1. aqueous cleavage of the Si-H bond of SiH-H on an edge of a ten-atom cage cut from silicon and capped with H, as on a (100) face (a cluster model of silicon) by HF2⁻ with NH4⁺, 3 additional explicit water molecules, 1 M preassociated etchant, associative pathway: B3LYP-D4/C-PCM (remark: this method missed its lab check) ΔG at 25 °C from the lower to the upper of the two points defining the ωB97M-V barrier 104.1 kJ/mol
2. aqueous cleavage of the Si-C bond of Si(OH)2F-CH2SiH3 (a cluster model of SiC or SiCO) by water (helped by NH3), extra explicit waters: 3, etchant: 1 M, mechanism: associative: B3LYP-D4/C-PCM (remark: this method missed its lab check) ΔG at 25 °C from the lower to the upper of the two points defining the ωB97M-V barrier 141.9 kJ/mol
3. the aqueous cleavage of the Ga-N bond of Ga(OH)F(H2O)-NHGa(OH)2(H2O) (a cluster model of GaN) by OH⁻, 3 further explicit waters, etchant at 1 mol/L, hydrolysis: B3LYP-D4/C-PCM (remark: this method missed its lab check; the metal has fewer neighbors than in many solids, so may react far more easily than its film; the metal may hold too few waters; ωB97M-V's barriers on metals are below measured ones; forms with a further bridge, which can be much lower, were left out) ΔG at 25 °C from the lower to the upper of the two points defining the ωB97M-V barrier 62.1 kJ/mol
4. hydrolytic Hf–N bond scission by H2O in aqueous solution (oxidised hafnium nitride surface modelled as a HfF3-NHHf(OH)3 cluster), model with 3 extra explicit waters, bond hydrolysis in pure water: B3LYP-D4/C-PCM (remark: this method missed its lab check; the metal has fewer neighbors than in many solids, so may react far more easily than its film; the metal may hold too few waters; ωB97M-V's barriers on metals are below measured ones; forms with a further bridge, which can be much lower, were left out) ΔG at 25 °C from the lower to the upper of the two points defining the ωB97M-V barrier 50.6 kJ/mol
5. hydrolysis of the Si–O bond in the SiGe cluster model SiH2(GeH3)-OH by H2O in aqueous solution, in neat water with 3 additional explicit waters, associative route: B3LYP-D4/C-PCM (remark: this method missed its lab check) ΔG at 25 °C from the lower to the upper of the two points defining the ωB97M-V barrier 98.7 kJ/mol
6. the aqueous oxidation of the Si-Si bond of SiH(SiH3)(OH)-SiH3 (a cluster model of silicon) by H2O2 with HCl, 3 further explicit waters, etchant at 1 mol/L, its parts already together, multistep oxidation: B3LYP-D4/C-PCM (remark: this method missed its lab check) ΔG at 25 °C from the lower to the upper of the two points defining the ωB97M-V barrier 92.4 kJ/mol
7. Si-O bond scission in Si(CH3)2(OH)-OSi(OH)3 (low-k SiCOH cluster model) by aqueous OH⁻ in the presence of N(CH3)4⁺, 3 additional explicit water molecules, 1 M preassociated etchant, associative pathway: B3LYP-D4/C-PCM (remark: this method missed its lab check) ΔG at 25 °C from the lower to the upper of the two points defining the ωB97M-V barrier 102.1 kJ/mol
8. the aqueous cleavage of the Ge-O bond of Ge(OGeH3)(OH)2-OGeH3 (a cluster model of GeO2) by acid hydrolysis with H3O⁺, 3 further explicit waters, etchant at 1 mol/L, associative path: B3LYP-D4/C-PCM (remark: this method missed its lab check; probably too high, as the hydronium must stay beside the bond) ΔG at 25 °C from the lower to the upper of the two points defining the ωB97M-V barrier 45.0 kJ/mol
9. bond-breaking attack by aqueous HF, with H3PO4 present, on the Si–O bond of the low-k SiOCH model cluster Si(CH3)(OH)2–OSi(OH)3, 3 additional explicit water molecules, 1 M preassociated etchant, associative pathway: B3LYP-D4/C-PCM (remark: this method missed its lab check) ΔG at 25 °C from the lower to the upper of the two points defining the ωB97M-V barrier 53.3 kJ/mol
10. aqueous oxidation of the Si-As bond of SiH2(OH)-AsH2 (a cluster model of arsenic-doped silicon) by H2O2 with F⁻, stepwise oxidation mechanism, with 3 additional explicit waters, etchant as a preformed complex at 1 M: B3LYP-D4/C-PCM (remark: this method missed its lab check) ΔG at 25 °C from the lower to the upper of the two points defining the ωB97M-V barrier 65.9 kJ/mol
11. Si(SiH3)3–Cl + HF reaction in water (Si–Cl cleavage, cluster model of Si following a halogen etch), extra explicit waters: 2, etchant: 1 M, mechanism: associative: B3LYP-D4/C-PCM (remark: this method missed its lab check) ΔG at 25 °C from the lower to the upper of the two points defining the ωB97M-V barrier 78.0 kJ/mol
12. acid attack by aqueous H3O⁺ on Si(OH)3-OH that hydrolyzes its Si-O bond, extra explicit waters: 2, etchant: 1 M, mechanism: associative: B3LYP-D4/C-PCM (remark: this method missed its lab check; probably too high, as the hydronium must stay beside the bond) ΔG at 25 °C from the lower to the upper of the two points defining the ωB97M-V barrier 64.3 kJ/mol
13. the aqueous oxidation of the Si-Ge bond of SiH2(GeH3)-GeH3 (a cluster model of SiGe) by Br2, 3 further explicit waters, etchant at 1 mol/L, one-step oxidation: B3LYP-D4/C-PCM (remark: this method missed its lab check; ωB97M-V's barriers for Ge and SiGe are far above those from measured etch rates) ΔG at 25 °C from the lower to the upper of the two points defining the ωB97M-V barrier 80.5 kJ/mol
14. aqueous cleavage of the Ge-O bond of GeH(GeH3)2-OH (a cluster model of germanium) by OH⁻, extra explicit waters: 3, etchant: 1 M, mechanism: associative: B3LYP-D4/C-PCM (remark: this method missed its lab check) ΔG at 25 °C from the lower to the upper of the two points defining the ωB97M-V barrier 42.5 kJ/mol
15. the aqueous oxidation of the Ge-Sn bond of GeH2(OH)-SnH3 (a cluster model of GeSn) by H2O2, 3 further explicit waters, etchant at 1 mol/L, multistep oxidation: B3LYP-D4/C-PCM (remark: this method missed its lab check) ΔG at 25 °C from the lower to the upper of the two points defining the ωB97M-V barrier 119.2 kJ/mol
16. attack of two HF molecules in water that cleaves the Si–O bond of Si(OH)F2-OSi(OH)3 (a molecular model of SiO2), 3 additional explicit water molecules, 1 M preassociated etchant, associative pathway: B3LYP-D4/C-PCM (remark: this method missed its lab check) ΔG at 25 °C from the lower to the upper of the two points defining the ωB97M-V barrier 24.9 kJ/mol
17. Si–H bond scission by HF(aq) in the Si(SiH3)3–H cluster model of Si, extra explicit waters: 2, etchant: 1 M, mechanism: associative: B3LYP-D4/C-PCM (remark: this method missed its lab check) ΔG at 25 °C from the lower to the upper of the two points defining the ωB97M-V barrier 151.4 kJ/mol
18. the aqueous cleavage of the Ge-Si bond of Ge(SiH3)2F-SiH3 (a cluster model of SiGe) by OH⁻, 3 further explicit waters, etchant at 1 mol/L, associative path: B3LYP-D4/C-PCM (remark: this method missed its lab check; ωB97M-V's barriers for Ge and SiGe are far above those from measured etch rates) ΔG at 25 °C from the lower to the upper of the two points defining the ωB97M-V barrier 103.3 kJ/mol
19. the aqueous cleavage of the Si-F bond of Si(OH)3-F by water, 2 further explicit waters, in pure water, associative path: B3LYP-D4/C-PCM (remark: this method missed its lab check) ΔG at 25 °C from the lower to the upper of the two points defining the ωB97M-V barrier 75.1 kJ/mol
20. reaction of H3PO4 with YF2(H2O)–OY(OH)2(H2O) (model compound for Y2O3) that cleaves the Y–O linkage in aqueous solution, 3 additional explicit water molecules, 1 M etchant, pathway in which the metal first binds the incoming group: B3LYP-D4/C-PCM (remark: this method missed its lab check; rough, as its top isn't a saddle; the metal has fewer neighbors than in many solids, so may react far more easily than its film; the metal may hold too few waters; ωB97M-V's barriers on metals are below measured ones; forms with a further bridge, which can be much lower, were left out) ΔG at 25 °C from the lower to the upper of the two points defining the ωB97M-V barrier 19.4 kJ/mol
21. aqueous-phase scission of the silicon–nitrogen bond in Si(OH)3-N(CH3)SiH3 (a molecular model for SiCN) by the F⁻ ion, extra explicit waters: 3, etchant: 1 M, mechanism: associative: B3LYP-D4/C-PCM (remark: this method missed its lab check; ωB97M-V's Si-N barriers are far below those from measured etch rates) ΔG at 25 °C from the lower to the upper of the two points defining the ωB97M-V barrier 74.9 kJ/mol
22. aqueous-phase attack of the HF2⁻ ion that cleaves the Si–N bond of Si(OH)3-NH2 (a cluster representing silicon nitride), extra explicit waters: 4, etchant: 1 M, mechanism: associative: B3LYP-D4/C-PCM (remark: this method missed its lab check; ωB97M-V's Si-N barriers are far below those from measured etch rates) ΔG at 25 °C from the lower to the upper of the two points defining the ωB97M-V barrier 18.6 kJ/mol
23. aqueous oxidation of the Si-Si bond of SiH(OSiH3)(SiH3)-SiH3 (a cluster model of silicon's native oxide) by H2SO5, stepwise oxidation mechanism, with 3 additional explicit waters, etchant as a preformed complex at 1 M: B3LYP-D4/C-PCM (remark: this method missed its lab check) ΔG at 25 °C from the lower to the upper of the two points defining the ωB97M-V barrier 97.6 kJ/mol
24. Si-Si bond cleavage in SiH2(SiH3)-SiH3 (a cluster model of silicon) by OH⁻ in aqueous solution, +1 explicit H2O, [etchant] = 1 M, associative route: B3LYP-D4/C-PCM (remark: this method missed its lab check; the vibrations don't confirm a saddle; with so few waters the barrier may be far off) ΔG at 25 °C from the lower to the upper of the two points defining the ωB97M-V barrier 40.5 kJ/mol